Calculated properties

Sc10Sb5As3Se2 (Pm) by BEEF-vdW (remark: doubtful: it includes the strain energy of another functional's geometry) => ΔHf -1.2 eV atom⁻¹
BeHgS2 (R3m) by HSE06 => ΔHf -0.6 eV atom⁻¹
CuInSn (P4/nmm) by N12 => ΔHf 0.0 eV atom⁻¹
Sr10TeSSe8 (Cmmm) by PBEsol => ΔHf -2.0 eV atom⁻¹
W4SnS10 (Cm) by HSE06+D3(BJ) (remark: doubtful: it includes the strain energy of another functional's geometry) => ΔHf -0.8 eV atom⁻¹
NbVSi (Pnma) by N12 (remark: doubtful: it includes the strain energy of another functional's geometry) => ΔHf -0.8 eV atom⁻¹
ordered Si0.75Ge0.25S2 (P1) by PET-MAD-S 1.6+D3(BJ) (machine-learned potential) => ΔHf -0.7 eV atom⁻¹
Zr2RuRh (Amm2) by r2SCAN => ΔHf -0.7 eV atom⁻¹